Computed values

Formula  Case  Theory  Remark  Result
charge-compensated Y/Gd co-doped polar orthorhombic HfO2 (Pca2_1) with Y on 3.12% and Gd on 3.12% of cation sites and vacancies on 1.56% of O sites  zero stress, single Hf30YGdO63 SQS, single domain, axis 1 ∥ long axis, axis 3 ∥ P (fluorite reference)  GGA-PBEsol  not checked against measurements  piezoelectric coefficient e33 -1.31 C m⁻²; piezoelectric coefficient e31 -1.34 C m⁻²; piezoelectric coefficient e32 -1.38 C m⁻²; piezoelectric coefficient e15 -0.20 C m⁻²; piezoelectric coefficient e24 0.64 C m⁻²
wurtzite AlN co-doped with Zn (25% of cation sites) and Hf (25% of cation sites)  fully relaxed, single Al24Zn12Hf12N48 SQS, single domain  LDA  not checked against measurements  piezoelectric coefficient e33 3.16 C m⁻²; piezoelectric coefficient e31 -0.62 C m⁻²; piezoelectric coefficient e15 -0.31 C m⁻²; e31,f -2.79 C m⁻²
wurtzite Al0.67Sc0.33N co-doped with Ca (4.17% of cation sites) and Si (4.17% of cation sites)  fully relaxed, single Al28Sc16Si2Ca2N48 SQS, single domain  LDA  not checked against measurements  piezoelectric coefficient e33 2.63 C m⁻²; piezoelectric coefficient e31 -0.72 C m⁻²; piezoelectric coefficient e15 -0.30 C m⁻²; e31,f -2.65 C m⁻²
wurtzite Al0.75Sc0.25N with silicon substituted on 6.25% of cation sites and a compensating cation-vacancy concentration of 2.08% of cation sites  (0001) growth plane, +1% biaxial strain, one quasi-random Al32Sc12Si3N48 simulation cell, free of domain walls  LDA  not checked against measurements  piezoelectric coefficient e33 2.82 C m⁻²; piezoelectric coefficient e31 -0.61 C m⁻²; piezoelectric coefficient e15 -0.23 C m⁻²; e31,f -2.37 C m⁻²
polar orthorhombic HfO2 with Ce substituting for 6.25% of the cations  single-domain (001) epitaxial film at +2% in-plane biaxial strain, single Hf30Ce2O64 SQS, 1 ∥ long axis, 3 ∥ polarization defined relative to the fluorite phase  r²SCAN  not checked against measurements  piezoelectric coefficient e33 -2.14 C m⁻²; piezoelectric coefficient e31 -3.53 C m⁻²; piezoelectric coefficient e32 -1.97 C m⁻²; piezoelectric coefficient e15 -0.66 C m⁻²; piezoelectric coefficient e24 0.37 C m⁻²
polar Pca2₁ Hf0.5Zr0.5O2 containing Pb on 3.12% of cation sites together with compensating O-site vacancies on 1.56% of O sites  zero stress, single Zr16Hf15PbO63 SQS, single domain, axis 1 ∥ long axis, axis 3 ∥ P (fluorite reference)  r²SCAN  not checked against measurements  piezoelectric coefficient e33 -1.28 C m⁻²; piezoelectric coefficient e31 -1.88 C m⁻²; piezoelectric coefficient e32 -1.74 C m⁻²; piezoelectric coefficient e15 -0.30 C m⁻²; piezoelectric coefficient e24 0.66 C m⁻²
polar Pca2₁ HfO2 containing Ca on 3.12% of cation sites together with compensating O-site vacancies on 1.56% of O sites  single-domain (001) epitaxial film at 0% in-plane biaxial strain, single Hf31CaO63 SQS, 1 ∥ long axis, 3 ∥ polarization defined relative to the fluorite phase  GGA-PBEsol  not checked against measurements  piezoelectric coefficient e33 -1.22 C m⁻²; piezoelectric coefficient e31 -1.33 C m⁻²; piezoelectric coefficient e32 -1.38 C m⁻²; piezoelectric coefficient e15 -0.20 C m⁻²; piezoelectric coefficient e24 0.62 C m⁻²
ZrO2 (Pca2₁)  (101) film, +2% biaxial strain, single domain, axis 1 = long axis, axis 3 ∥ P (fluorite reference)  r2SCAN+rVV10  not checked against measurements  piezoelectric coefficient e33 -1.70 C m⁻²; piezoelectric coefficient e31 -2.48 C m⁻²; piezoelectric coefficient e32 -1.92 C m⁻²; piezoelectric coefficient e15 -0.32 C m⁻²; piezoelectric coefficient e24 0.79 C m⁻²
Ga-doped wurtzite AlN with Ga on 50% of cation sites  fully relaxed, single Al24Ga24N48 SQS, single domain  HSE  not checked against measurements  piezoelectric coefficient e33 1.08 C m⁻²; piezoelectric coefficient e31 -0.50 C m⁻²; piezoelectric coefficient e15 -0.33 C m⁻²; e31,f -0.78 C m⁻²
polar orthorhombic (Pca21) HfO2 with Ba on 3.12% of the cation sites and compensating vacancies on 1.56% of the O sites  (001) film at +2% biaxial strain, one quasi-random Hf31BaO63 cell, single domain, axis 1 the long one and 3 along the polarization as counted from fluorite  r2SCAN+rVV10  not checked against measurements  piezoelectric coefficient e33 -2.09 C m⁻²; piezoelectric coefficient e31 -3.14 C m⁻²; piezoelectric coefficient e32 -2.05 C m⁻²; piezoelectric coefficient e15 -0.63 C m⁻²; piezoelectric coefficient e24 0.32 C m⁻²
wurtzite AlN co-doped with Ca (16.7% of cation sites) and Ta (8.33% of cation sites)  fully relaxed, single Al36Ca8Ta4N48 SQS, single domain  r²SCAN  not checked against measurements  piezoelectric coefficient e33 1.57 C m⁻²; piezoelectric coefficient e31 -0.52 C m⁻²; piezoelectric coefficient e15 -0.37 C m⁻²; e31,f -1.21 C m⁻²
polar Pca2₁ HfO2 containing Sr on 3.12% of cation sites together with compensating O-site vacancies on 1.56% of O sites  single-domain (111) epitaxial film at +3% in-plane biaxial strain, single Hf31SrO63 SQS, 1 ∥ long axis, 3 ∥ polarization defined relative to the fluorite phase  r2SCAN+rVV10  not checked against measurements; functionals disagree widely  piezoelectric coefficient e33 -1.76 C m⁻²
wurtzite AlN co-doped with In (4.17% of cation sites) and La (4.17% of cation sites)  fully relaxed, single Al44In2La2N48 SQS, single domain  LDA  not checked against measurements  piezoelectric coefficient e33 1.62 C m⁻²; piezoelectric coefficient e31 -0.65 C m⁻²; piezoelectric coefficient e15 -0.46 C m⁻²; e31,f -1.18 C m⁻²
wurtzite GaN with Gd on 41.7% of the cation sites  stress-free, one quasi-random Ga28Gd20N48 cell, single domain  LDA  not checked against measurements  piezoelectric coefficient e33 1.74 C m⁻²; piezoelectric coefficient e31 -0.64 C m⁻²; piezoelectric coefficient e15 -0.39 C m⁻²; e31,f -1.68 C m⁻²
wurtzite GaN co-doped with Li (4.17% of cation sites) and P (4.17% of cation sites)  fully relaxed, single Ga44Li2P2N48 SQS, single domain  r2SCAN+rVV10  not checked against measurements  piezoelectric coefficient e33 0.77 C m⁻²; piezoelectric coefficient e31 -0.43 C m⁻²; piezoelectric coefficient e15 -0.30 C m⁻²; e31,f -0.62 C m⁻²
polar orthorhombic (Pca21) ZrO2 with In on 6.25% of the cation sites and compensating vacancies on 1.56% of the O sites  (001) film at 0% biaxial strain, one quasi-random Zr30In2O63 cell, single domain, axis 1 the long one and 3 along the polarization as counted from fluorite  GGA-PBEsol  not checked against measurements  piezoelectric coefficient e33 -1.29 C m⁻²; piezoelectric coefficient e31 -1.35 C m⁻²; piezoelectric coefficient e32 -1.51 C m⁻²; piezoelectric coefficient e15 -0.15 C m⁻²; piezoelectric coefficient e24 0.74 C m⁻²
Ga-doped wurtzite Al0.75Sc0.25N with Ga on 16.7% of cation sites  fully relaxed, single Al28Sc12Ga8N48 SQS, single domain  HSE  not checked against measurements  piezoelectric coefficient e33 2.02 C m⁻²; piezoelectric coefficient e31 -0.66 C m⁻²; piezoelectric coefficient e15 -0.27 C m⁻²; e31,f -1.65 C m⁻²
La- and Mo-codoped o-ZrO2 (Pca2₁), La at 6.25% and Mo at 3.12% of the cation sublattice  zero stress, single Zr29La2MoO64 SQS, single domain, axis 1 ∥ long axis, axis 3 ∥ P (fluorite reference)  r2SCAN+rVV10  not checked against measurements  piezoelectric coefficient e33 -2.25 C m⁻²; piezoelectric coefficient e31 -2.77 C m⁻²; piezoelectric coefficient e32 -2.30 C m⁻²; piezoelectric coefficient e15 -0.33 C m⁻²; piezoelectric coefficient e24 0.70 C m⁻²
Yb-doped wurtzite AlN with Yb on 4.17% of cation sites  fully relaxed, single Al46Yb2N48 SQS, single domain  LDA  not checked against measurements  piezoelectric coefficient e33 1.72 C m⁻²; piezoelectric coefficient e31 -0.68 C m⁻²; piezoelectric coefficient e15 -0.37 C m⁻²; e31,f -1.28 C m⁻²
polar Pca2₁ ZrO2 containing Ga on 6.25% of cation sites together with compensating O-site vacancies on 1.56% of O sites  single-domain (001) epitaxial film at -1% in-plane biaxial strain, single Zr30Ga2O63 SQS, 1 ∥ long axis, 3 ∥ polarization defined relative to the fluorite phase  r²SCAN  not checked against measurements  piezoelectric coefficient e33 -0.73 C m⁻²; piezoelectric coefficient e31 -0.91 C m⁻²; piezoelectric coefficient e32 -1.93 C m⁻²; piezoelectric coefficient e15 -0.11 C m⁻²; piezoelectric coefficient e24 1.04 C m⁻²
La-doped wurtzite Ga0.75Sc0.25N with La on 12.5% of cation sites  fully relaxed, single Ga30Sc12La6N48 SQS, single domain  LDA  not checked against measurements  piezoelectric coefficient e33 2.08 C m⁻²; piezoelectric coefficient e31 -0.64 C m⁻²; piezoelectric coefficient e15 -0.41 C m⁻²; e31,f -1.80 C m⁻²
Sc-doped wurtzite GaN with Sc on 45.8% of cation sites  fully relaxed, single Ga26Sc22N48 SQS, single domain  HSE  not checked against measurements  piezoelectric coefficient e33 2.07 C m⁻²; piezoelectric coefficient e31 -0.55 C m⁻²; piezoelectric coefficient e15 -0.20 C m⁻²; e31,f -1.92 C m⁻²
polar Pca2₁ Hf0.5Zr0.5O2 containing La on 12.5% of cation sites together with compensating O-site vacancies on 3.12% of O sites  single-domain (001) epitaxial film at 0% in-plane biaxial strain, single Hf14Zr14La4O62 SQS, 1 ∥ long axis, 3 ∥ polarization defined relative to the fluorite phase  LDA  not checked against measurements; the polar phase is strongly distorted  piezoelectric coefficient e33 -0.62 C m⁻²; piezoelectric coefficient e31 0.60 C m⁻²; piezoelectric coefficient e32 -1.48 C m⁻²; piezoelectric coefficient e15 0.25 C m⁻²; piezoelectric coefficient e24 0.86 C m⁻²
polar orthorhombic (Pca21) HfO2  (111) film at -2% biaxial strain, single domain, axis 1 the long one and 3 along the polarization as counted from fluorite  LDA  not checked against measurements  piezoelectric coefficient e33 -1.88 C m⁻²; piezoelectric coefficient e31 -1.01 C m⁻²; piezoelectric coefficient e32 -1.47 C m⁻²; piezoelectric coefficient e15 -0.09 C m⁻²; piezoelectric coefficient e24 0.75 C m⁻²
wurtzite AlN co-doped with Zn (8.33% of cation sites) and Ta (4.17% of cation sites)  fully relaxed, single Al42Zn4Ta2N48 SQS, single domain  HSE  not checked against measurements  piezoelectric coefficient e33 1.60 C m⁻²; piezoelectric coefficient e31 -0.57 C m⁻²; piezoelectric coefficient e15 -0.30 C m⁻²; e31,f -1.11 C m⁻²
In-doped wurtzite AlN with In on 33.3% of cation sites  (0001) growth plane, -2% biaxial strain, one quasi-random Al32In16N48 simulation cell, free of domain walls  LDA  not checked against measurements  piezoelectric coefficient e33 1.05 C m⁻²; piezoelectric coefficient e31 -0.75 C m⁻²; piezoelectric coefficient e15 -0.55 C m⁻²; e31,f -1.07 C m⁻²
ZrO2 in the polar orthorhombic Pca2₁ phase with Al on 12.5% of the cation sublattice, layered by filling adjacent cation planes ⊥ b in turn, and charge-compensating vacancies on 3.12% of O sites  σ = 0, Zr28Al4O62 simulation cell, monodomain, direction 1 = longest axis, direction 3 = +P defined from the fluorite structure  HSE  not checked against measurements; the polar phase is strongly distorted  piezoelectric coefficient e33 -0.50 C m⁻²; piezoelectric coefficient e31 -0.32 C m⁻²; piezoelectric coefficient e32 -0.73 C m⁻²; piezoelectric coefficient e15 -0.18 C m⁻²; piezoelectric coefficient e24 0.98 C m⁻²
wurtzite GaN co-doped with Ca (25% of cation sites) and Si (25% of cation sites)  fully relaxed, single Ga24Ca12Si12N48 SQS, single domain  GGA-PBEsol  not checked against measurements  piezoelectric coefficient e33 1.26 C m⁻²; piezoelectric coefficient e31 -0.35 C m⁻²; piezoelectric coefficient e15 -0.21 C m⁻²; e31,f -0.88 C m⁻²
Hf0.5Zr0.5O2 (Pca2₁)  single-domain (111) epitaxial film at +2% in-plane biaxial strain, single Hf16Zr16O64 SQS, 1 ∥ long axis, 3 ∥ polarization defined relative to the fluorite phase  GGA-PBEsol  not checked against measurements  piezoelectric coefficient e33 -1.42 C m⁻²; piezoelectric coefficient e31 -2.39 C m⁻²; piezoelectric coefficient e32 -1.80 C m⁻²; piezoelectric coefficient e15 -0.41 C m⁻²; piezoelectric coefficient e24 0.75 C m⁻²
wurtzite GaN co-doped with Be (12.5% of cation sites) and Sn (12.5% of cation sites)  fully relaxed, single Ga36Be6Sn6N48 SQS, single domain  HSE  not checked against measurements  piezoelectric coefficient e33 0.85 C m⁻²; piezoelectric coefficient e31 -0.42 C m⁻²; piezoelectric coefficient e15 -0.26 C m⁻²; e31,f -0.65 C m⁻²
Lu-doped wurtzite Ga0.75Sc0.25N with Lu on 4.17% of cation sites  fully relaxed, single Ga34Sc12Lu2N48 SQS, single domain  r2SCAN+rVV10  not checked against measurements  piezoelectric coefficient e33 1.66 C m⁻²; piezoelectric coefficient e31 -0.54 C m⁻²; piezoelectric coefficient e15 -0.28 C m⁻²; e31,f -1.35 C m⁻²
polar orthorhombic Hf0.5Zr0.5O2 with Ce substituting for 12.5% of the cations  single-domain (001) epitaxial film at -2% in-plane biaxial strain, single Hf14Zr14Ce4O64 SQS, 1 ∥ long axis, 3 ∥ polarization defined relative to the fluorite phase  r²SCAN  not checked against measurements  piezoelectric coefficient e33 -0.75 C m⁻²; piezoelectric coefficient e31 -0.80 C m⁻²; piezoelectric coefficient e32 -1.50 C m⁻²; piezoelectric coefficient e15 0.01 C m⁻²; piezoelectric coefficient e24 0.79 C m⁻²